| compound | system | theory | remark | shortest lattice parameter of the pseudocubic cell [Å] | second-longest pseudocubic lattice parameter [Å] | largest pseudocubic lattice parameter [Å] |
|---|---|---|---|---|---|---|
| Ba-Ta co-doped m-ZrO2 (P21/c), 3.12 cat% Ba and 6.25 cat% Ta | 0 GPa, Zr29Ta2BaO64 quasirandom supercell, single configuration | r2SCAN+rVV10 | not checked against measurements | 5.140 | 5.246 | 5.284 |
| non-polar orthorhombic HfO2 (space group Pbcn) doped with 6.25 cat.% Ti | epitaxially strained to the (001) plane of the polar phase at -1% biaxial strain, in its own lowest-energy orientation, single Hf30Ti2O64 SQS | DFT-LDA | not checked against measurements | 4.908 | 5.118 | 5.593 |
| antipolar Pbca phase of ZrO2 with Y and Ta substituted on 6.25% and 6.25% of the cation sites, respectively | epitaxially strained to the (001) plane of the polar phase at -2% biaxial strain, in its own lowest-energy orientation, single Zr28Y2Ta2O64 SQS | r2SCAN meta-GGA | not checked against measurements | 4.978 | 5.184 | 5.277 |
| t-ZrO2:La (P42/nmc) with 12.5% La on the cation sublattice and 3.12% charge-compensating V_O on the O sublattice | epitaxially strained to the (111) plane of the polar phase at 0% biaxial strain, in its own lowest-energy orientation, single Zr28La4O62 SQS | DFT-LDA | not checked against measurements | 5.112 | 5.113 | 5.154 |
| tetragonal Hf0.5Zr0.5O2:Ge (P42/nmc, Ge at 18.8% of cations) | 0 GPa, Hf13Zr13Ge6O64 quasirandom supercell, single configuration | r2SCAN+rVV10 | not checked against measurements; the tetragonal cell is distorted, and is tetragonal only on average | 4.992 | 5.032 | 5.257 |
| antipolar orthorhombic Pbca HfO2 with a silicon cation fraction of 6.25% | epitaxially strained to the (001) plane of the polar phase at 0% biaxial strain, in its own lowest-energy orientation, single Hf30Si2O64 SQS | r2SCAN+rVV10 | not checked against measurements | 4.988 | 5.006 | 5.270 |
| tetragonal Hf0.5Zr0.5O2:Ti (P42/nmc, Ti at 12.5% of cations) | 0 GPa, Hf14Zr14Ti4O64 quasirandom supercell, single configuration | DFT-LDA | not checked against measurements; the tetragonal cell is distorted, and is tetragonal only on average | 4.995 | 5.006 | 5.142 |
| tetragonal P42/nmc phase of ZrO2 with La on 6.25% of the cation sublattice, 1.56% of O sites vacant for charge compensation and a further 1.56% vacant without compensation | 0 GPa, Zr30La2O62 quasirandom supercell, single configuration | DFT-LDA | not checked against measurements | 5.060 | 5.070 | 5.134 |
| monoclinic (P21/c) ZrO2 with Ge on 6.25% of the cation sites | clamped to the polar phase's (001) plane at -2% biaxial strain, in its own lowest orientation, one quasi-random Zr30Ge2O64 cell | DFT-LDA | not checked against measurements | 4.898 | 5.123 | 5.317 |
| tetragonal (P42/nmc) HfO2 with Al on 6.25% of the cation sites, Si on 3.12% of the cation sites and compensating vacancies on 1.56% of the O sites | stress-free, one quasi-random Hf29Al2SiO63 cell | DFT (PBEsol) | not checked against measurements; the tetragonal cell is distorted, and is tetragonal only on average | 5.023 | 5.046 | 5.171 |
| antipolar orthorhombic Pbca Hf0.5Zr0.5O2 with a dysprosium cation fraction of 6.25% and a compensating oxygen-vacancy concentration of 1.56% of O sites | 0 GPa, Hf15Zr15Dy2O63 quasirandom supercell, single configuration | DFT (PBEsol) | not checked against measurements | 5.024 | 5.088 | 5.247 |
| tetragonal (P42/nmc) HfO2 with Al on 12.5% of the cation sites and compensating vacancies on 3.12% of the O sites | stress-free, one quasi-random Hf28Al4O62 cell | DFT (PBEsol) | not checked against measurements; the tetragonal cell is distorted, and is tetragonal only on average | 5.025 | 5.051 | 5.166 |